Q: What does r2SCAN give for orthorhombic Sc$_{2}$S$_{3}$ [Fddd] (anion: S)?
A: The ΔE$_{hydrolysis}$ (to H$_{2}$S) is -0.69 eV per H₂O.